{"compound": "In-Ga-Zn oxide (amorphous, 5:1:6 metal atomic ratio)", "system": "O atom (bonded to 4 In and 1 Zn; to 3 In and 1 Zn without the defect; 2.56 Å from the defect) at an O vacancy holding one H (charge +1; as H on metal; the missing O was bonded to 2 In and 2 Zn; nearest metals In at 1.8 Å, In at 2.1 Å, Zn at 2.4 Å, Zn at 2.7 Å and Zn at 2.9 Å)", "method": "r²SCAN", "remark": "not checked against measurements; a learned potential made the glass; includes a lasting rearrangement of the glass; without the cell's charged background, about 0.2 eV higher per unit of positive charge; with the core hole its sign may differ", "O 1s binding energy shift without final-state effects, relative to the O average in the defect-free film [eV]": -0.11, "O 1s binding energy shift in the initial-state approximation, relative to the same atom without the defect [eV]": 0.33}
{"compound": "atomic N adsorbed on hydroxylated monoclinic ZrO2(-111), with 2.3 terminal OH, 2.3 bridging OH and 2.3 H2O per nm²", "system": "coverage 0.75 per nm², reacted: NOH2 (with H2O from the surface, on Zr)", "method": "RPBE-D3//r2SCAN+rVV10", "remark": "not checked against measurements; other products may be lower", "reactive adsorption energy from the gas (negative if exothermic) [eV]": -2.15}
{"compound": "α-cristobalite SiO2(101) slab bearing 4.9 single silanols (≡Si-OH) per square nanometer of surface", "system": "those unreacted O-H bonds that were held in place (3 per cell) around the step O-Ru(C5H5)(CO)2* + H2O → O-Ru(OH)(CO)2* + CpH (earlier: RuCpEt(CO)2 binds at O-H and loses Et as C2H6), 1.6 nm² cell", "method": "finite-field PBEsol", "remark": "not checked against measurements; the product may have lower forms; each bond is taken as a local mode", "ΣI_IR of their stretches (after the step, E ∥ surface normal) [km/mol]": 22}
{"compound": "amorphous In-Zn oxide (In:Zn = 1:5)", "system": "O atom (bonded to 4 Zn; 3.03 Å from the defect) at interstitial H (charge +1; as a hydroxyl; nearest metals Zn at 2.2 Å, Zn at 2.3 Å, Zn at 2.5 Å, Zn at 2.8 Å and Zn at 2.9 Å)", "method": "HSE06 on r2SCAN geometries", "remark": "such values missed their lab check; a learned potential made the glass", "¹⁷O quadrupolar coupling constant C_Q [MHz]": 3.21}
{"compound": "tungsten semicarbide (W2C)", "space_group": "P-31m, trigonal", "system": "Y_W", "method": "r²SCAN", "remark": "not checked against measurements", "solution energy of Y relative to bulk Y and bulk W [eV]": 0.10}
{"compound": "near-interface Hf_In in an a-HfO2/a-In3GaZn2O8 stack", "system": "1.5 Å into the amorphous In3GaZn2O8 from interface 1, at a site bonded to 5 O", "method": "r²SCAN", "remark": "one site in one model; shallow levels aren't counted", "equilibrium charge state over the entire bandgap of amorphous In3GaZn2O8 [e]": 1}
{"compound": "wurtzite GaN", "space_group": "P63mc", "system": "Os on Ga's site, in its lowest form at each charge", "method": "HSE", "remark": "not checked against measurements", "E_f(strained) − E_f(unstrained) for q = +1 at EF = E_VBM, hydrostatic ΔV/V0 = -1.5% [meV]": 69, "E_f(strained) − E_f(unstrained) for q = +1 at EF = E_VBM, hydrostatic ΔV/V0 = +1.5% [meV]": -66, "formation enthalpy change of the defect in charge state +1 with -2% equibiaxial strain in the (001) plane, Fermi energy at the valence-band edge [meV]": 250, "formation enthalpy change of the defect in charge state +1 with +2% equibiaxial strain in the (001) plane, Fermi energy at the valence-band edge [meV]": -102, "formation energy at -1% strain under [100] uniaxial stress relative to the unstrained crystal, charge state +1, energetically most favourable orientation, Fermi level at the valence band maximum [meV]": 78, "formation energy at +1% strain under [100] uniaxial stress relative to the unstrained crystal, charge state +1, energetically most favourable orientation, Fermi level at the valence band maximum [meV]": -6}
{"compound": "α-aluminium oxide", "space_group": "R-3c, rhombohedral", "system": "nearest-neighbor Hf_Al–H_i pair, charge -1, spin 1/2, about C1 symmetry, nucleus: Al with 6 O at 1.83 to 2.00 Å, 2.89 Å from the atom with the most spin", "method": "PBEsol on HSE06 geometries", "remark": "the isotropic part lacks core polarization", "²⁷Al isotropic hyperfine coupling constant [MHz]": 43.5, "b(²⁷Al) = (A∥ − A_iso)/2 [MHz]": 0.41}
{"compound": "zirconium mononitride (ZrN)", "space_group": "Fm-3m, cubic", "system": "S_i, S takes a site of N and pushes that atom out, under 1 bar of S2, if no compound forms", "method": "r²SCAN", "remark": "not checked against measurements; the lowest interstitial has a host atom off its site, which may take a high barrier to reach; in the undisturbed crystal it would dissolve less, bind to vacancies much more strongly and perhaps move faster; the small cell strains the interstitial, raising its energy", "common logarithm of the equilibrium S-to-host atom ratio in solid solution at 100 °C": -64.4, "common logarithm of the equilibrium S-to-host atom ratio in solid solution at 400 °C": -37.6, "common logarithm of the equilibrium S-to-host atom ratio in solid solution at 800 °C": -25.1}
{"compound": "the reaction NiCp(NO)* → Ni(Cp)* + NO* on Si-terminated NiSi2(111) precovered with 7.8 H per nm²", "system": "1.15 nm² cell", "method": "rev-vdW-DF2", "remark": "the layer rearranges into a higher form than its reference, and a lower one may exist", "breaking Ni-N bond distance at the TS [angstrom]": 2.30, "rigid-slab imaginary frequency at the first-order saddle point, given as a positive number [cm⁻¹]": 32, "net Bader charge on the adsorbate in the activated complex [e]": -1.70, "E_ZPE(TS) − E_ZPE(IS) [eV]": -0.03}
{"compound": "Cu at the Σ5 (310)[001] symmetric tilt boundary in body-centred cubic W", "system": "substituting for W, 1.26 solute atoms per nm²", "method": "r2SCAN + Landauer transport", "remark": "this method missed its lab check on pure metals' clean boundaries; may not be converged", "added area-specific resistance vs. the undoped boundary [fΩ m²]": 0.15, "RA [fΩ m²]": 1.29, "average electron reflection coefficient [%]": 52.9, "Landauer conductance per unit area [×10¹⁵ S/m²]": 0.4102}
{"compound": "Ta solute at the Σ13 (510)/[001] symmetrical tilt grain boundary of fcc Cu", "system": "substituting on the most open Cu site, one solute atom per 0.98 nm²", "method": "r²SCAN", "remark": "this method missed its lab check", "solute binding energy relative to a substitutional site in bulk Cu, negative if bound [eV]": -1.10}
{"compound": "a single In adatom at a B step (with a triangular microfacet) of Pd(111)", "method": "transition-state theory on PBEsol", "remark": "the same calculation in r2SCAN+rVV10 missed its lab check on barriers; the program warned about an electronic state", "per-path rate constant for adatom hopping on the terrace at 25 °C [s⁻¹]": 3e+10, "per-path rate constant for adatom hopping on the terrace at 100 °C [s⁻¹]": 6.4e+10}
{"compound": "C", "space_group": "Fd-3m", "system": "O on C's site next to a vacancy of C, net spin 3 μB at charge -1 and 2 μB at charge -2", "method": "HISS", "remark": "the spin is unsure; a lower electronic state was found; such values missed their lab check", "emission FWHM at 0 K for hole capture in charge state -2 [eV]": 0.33}
{"compound": "In-Ga-Zn oxide (amorphous, 2:1:2 metal atomic ratio)", "system": "O atom (of a hydroxyl; neighbours Zn at 1.98 Å (which has 4 O), In at 2.31 Å (5 O), In at 2.49 Å (5 O); H at 0.978 Å; 0.98 Å from the defect) at interstitial H (charge -1; as a hydroxyl; nearest metals Zn at 2.4 Å, In at 2.5 Å, Zn at 2.7 Å, In at 2.9 Å and In at 3.0 Å)", "method": "r2SCAN ΔSCF", "remark": "a learned potential made the glass; it may ionize in a larger cell; metals trap two of the electrons, and in HSE06 such forms are almost never as stable as charge +1; without the cell's charged background, about 0.2 eV higher per unit of positive charge", "O 1s binding energy relative to the average for oxygen in the defect-free film [eV]": 0.95}
{"compound": "elementary step CH3C(CH)N* → CH3CN* + CH* over (Ni,Si)-terminated NiSi(010) indexed with b < a < c", "method": "optB88-vdW//rev-vdW-DF2", "remark": "not checked against measurements", "ΔrE for separately adsorbed species [eV]": 0.05}